Computed values

Na5F4Br in I4/m was studied in r2SCAN meta-GGA (remark: doubtful), where its direction-averaged hole mass mh (harmonic mean) equals 5.311 m_e.
KLaS2 (potassium lanthanum sulfide) in P63/mmc was studied in r²SCAN+D3(BJ)-ATM, where its direction-averaged hole mass mh (harmonic mean) equals 1.533 m_e.